Q: What does vdW-DF2 give for Sr2HfIrO6 (space group C2/m) (at 10 GPa)?
A: The volume per atom is 13.1 Å^3/atom.

Q: What does PET-OMat-S (machine-learned potential) give for TiCoPtZn (space group F-43m) (remark: not the ground state)?
A: The polycrystalline longitudinal sound velocity is 4.534 km s⁻¹, the isotropic aggregate V_S is 1.893 km s⁻¹ and the elastic-constant Debye temperature T_D is 264.8 K.

Task: estimate the r2SCAN result for Zr₃NiO (space group Cmcm) (-1% uniaxial strain along [100]).
Answer: volume per atom 16.0 Å^3/atom

Q: What does rev-vdW-DF2 give for Ga7AlTe3Se5 (space group P3m1) (at 2 GPa)?
A: The volume per atom is 25.5 Å^3/atom.

Task: estimate the r2SCAN result for Cu₂HgGeS₄ (space group Fmm2).
Answer: a 7.791 angstrom, unit cell dimension b 7.792 angstrom, cell parameter along the c axis 10.49 angstrom, D_calc 5.512 g cm⁻³ and average nearest-neighbor distance 2.304 angstrom
In the lab, Cu2HgGeS4 (tetragonal, low-temperature modification, I-42m) shows a density of 5.5339 g/cm³ (X-ray density).

Q: What does vdW-DF-C09 give for Pt4Al5Ge (space group Cmmm) (remark: doubtful: it includes the strain energy of another functional's geometry)?
A: The ΔE_f is -0.65 eV atom⁻¹.

Q: What does vdW-DF3-opt2 give for Bi₃O₄I (space group P4/mmm)?
A: The harmonic average of the effective mass of holes over crystal directions is 2.786 m₀, the G_Hill is 35.13 GPa, the E_Hill is 89.51 GPa, the second-order elastic constant C11 is 139.7 GPa and the second-order elastic constant C12 is 75.46 GPa.

Q: What does r2SCAN give for In₃AsSb₂ (space group P-3m1) (+1.6% uniaxial strain along [0001], other dimensions held)?
A: The average nearest-neighbor distance is 2.955 angstrom, the minimum first-shell coordination distance d_min of Sb is 3.016 angstrom and the d_max from Sb to its first coordination shell is 3.125 angstrom.

Task: estimate the HSE06 result for B₄AlP₃As₂ (space group Imm2).
Answer: calculated lowest direct bandgap 1.677 eV

Q: What does MACE-MPA-0 (machine-learned potential) give for LaCoBi2 (space group P4/nmm)?
A: The ΔE_f is -0.44 eV atom⁻¹.

Task: estimate the r2SCAN result for TiSiGe (space group Fdd2) (+3% uniaxial strain along [100]).
Answer: density of electronic states g(E) within roughly 0.2 eV on either side of the Fermi level 0.326 states/eV per atom and uniaxial stress (tension positive) 6.859 GPa

Q: What does PBEsol give for Ni₅Ag₄ (space group I4/mmm)?
A: The ΔE_f is 0.23 eV atom⁻¹.